DFT results

| Formula | Space group | Case | Method | Result |
|---|---|---|---|---|
| Hf3TaRh2 (110) surface | P4/mmm | slab thickness = 9.2 Å | DFT (PBEsol) | near-Fermi-level density of states (DOS, window half-width ≈ 0.2 eV) 0.775 states/eV per atom |
| Sc4Rh2NiGa | R-3m | (10-10) surface, 5.2 Å film | r2SCAN meta-GGA | near-Fermi-level density of states (DOS, window half-width ≈ 0.2 eV) 0.739 states/eV per atom |
| ZrSnS2Se2 | C2/m | sheet, 3 layers | DFT-LDA | near-Fermi-level density of states (DOS, window half-width ≈ 0.2 eV) 0.266 states/eV per atom |
| RhCo4Al5 | P4/mmm | - | HSE06 hybrid DFT | near-Fermi-level density of states (DOS, window half-width ≈ 0.2 eV) 0.227 states/eV per atom |
| RuIr (10-10) surface | P-3m1 | slab thickness = 4.7 Å | DFT (PBEsol) | near-Fermi-level density of states (DOS, window half-width ≈ 0.2 eV) 1.084 states/eV per atom |
| Y2RhGa3 | - | (10-10)-oriented film, thickness: approx. 14 Å, indexing: ordered cell, substitution: In for outermost Ga | HSEsol | near-Fermi-level density of states (DOS, window half-width ≈ 0.2 eV) 0.337 states/eV per atom |
| FeCo5 | Cmmm | - | HSE06 hybrid DFT | near-Fermi-level density of states (DOS, window half-width ≈ 0.2 eV) 0.382 states/eV per atom; degree of spin polarisation around EF -47.79 %; maximum local spin moment 3.310 μ_B |
| CsPtF6 | R-3m | - | r2SCAN meta-GGA | near-Fermi-level density of states (DOS, window half-width ≈ 0.2 eV) 1.693 states/eV per atom |